formula  system  functional  remark  oxygen-17 quadrupolar coupling C_Q [MHz]  EFG asymmetry parameter η
InGaZnO4 (amorphous)  O atom (bonded to 1 In, 1 Ga and 2 Zn; 3.09 Å from the defect) at an O vacancy (charge 0; the missing O was bonded to 2 Ga and 1 Zn; nearest metals Ga at 1.1 Å, Zn at 2.1 Å, Ga at 2.8 Å, Ga at 3.0 Å and Ga at 3.2 Å)  r2SCAN  such values missed their lab check; a learned potential made the glass  4.47  0.43